Computed values

Within r²SCAN+rVV10, the etch step *AuF + *F → AuF2(g) (the Au is an adatom, and takes F from the terrace) on Au(111) with 0.9 F per nm² on its terrace (1.16 nm² cell) is found to have a r(Au-F) at the TS, bond formed of 2.41 Å, an Au–F distance at the saddle point, shorter of two bonds broken by the reaction of 2.19 Å, an Au–F distance at the saddle point, longer of two bonds broken by the reaction of 3.31 Å and a lower limit of the imaginary vibrational frequency at the transition state of 76 1/cm.